diamond-cubic Ge, Br_Ge, in the q = +1 charge state
functional: r2SCAN
remark: rough, as its electronic state depends on the k-points; rough, as an atom is too loosely held to be harmonic
bond-stretching force constant k between Br and its nearest Ge neighbor: 0.8 eV/Å²
bond-stretching force constant between bromine and each of its 2nd to 4th closest germanium atoms: 0.5 eV/Å²